DFT-LDA gives h-boron nitride (space group P63/mmc) an electron effective mass of 0.51 m_e.
TPSS predicts that VAlSr2O6 (space group Fm-3m) has an electron effective mass of 1.23 m_e.
r²SCAN gives AlIn2P2As (space group P3m1) (+3% biaxial strain in the (0001) plane) an electron effective mass of 0.07 m_e.
GGA-PBE predicts that AlGa3As4 (space group Amm2) (-4.5% uniaxial strain along [001]) has an electron effective mass of 0.03 m_e.